{"compound": "monoclinic Sn6SSe5", "space_group": "C2/m", "method": "DFT (PBE)", "volume [Å³ per atom]": 27.3}
{"compound": "rhombohedral Hf5CN4", "space_group": "R-3m", "system": "under uniaxial strain of +1.5% in the [1-100] direction", "method": "DFT (PBE)", "calculated electronic band gap [eV]": 0.00}